## Rb2KRhF6 (space group Fm-3m)
r2SCAN meta-GGA results
remark: has imaginary modes
largest imaginary phonon frequency: -53 cm^-1
highest lattice vibrational frequency: 579 cm^-1
highest LO phonon frequency at Γ: 579 cm^-1